| formula | space group | experimental value | functional | remark | ΔEf [eV/atom] |
|---|---|---|---|---|---|
| Ru2IrNiSi8 | P2/m, no. 10 | - | PET-OMat-S (machine-learned potential) | - | -0.37 |
| Sc2Ge2S5 | P-3m1 | - | DFT-LDA | - | -1.27 |
| Li2AuSn | F-43m, no. 216 | - | GGA-PBEsol | - | -0.56 |
| Rb2FCl | P4/mbm, no. 127 | - | GGA-PBE | - | -2.23 |
| Al3PAsSb | Cm, no. 8 | - | MACE-MPA-0+D3(BJ) (machine-learned potential) | - | -0.34 |
| lithium-intercalated graphite (LiC6) | - | - | DFT-LDA | doubtful: it includes the strain energy of another functional's geometry | -0.05 |
| Sc2O3 | Pbcn | Sc2O3 (cubic, Ia-3): formation enthalpy = -1908.3 kJ/mol (298 K) | r2SCAN meta-GGA | - | -3.82 |
| ordered In0.25Al0.25Ga0.5As0.75Sb0.25 | Cm, no. 8 | - | SevenNet-l3i5+D3(BJ) (machine-learned potential) | - | -0.22 |
| NbSn2S6 | P-3m1, no. 164 | - | vdW-DF-cx | - | -0.74 |
| Li3GaIn2O6 | C2/m, no. 12 | - | GGA-PBEsol | - | -1.88 |
| rock-salt hafnium nitride | Fm-3m, no. 225 | formation enthalpy = -373.6 kJ/mol (298.15 K) | r2SCAN meta-GGA | doubtful: it includes the strain energy of another functional's geometry | -1.98 |
| HfZrO4 | I41/a | - | r2SCAN meta-GGA | doubtful: it includes the strain energy of another functional's geometry | -3.82 |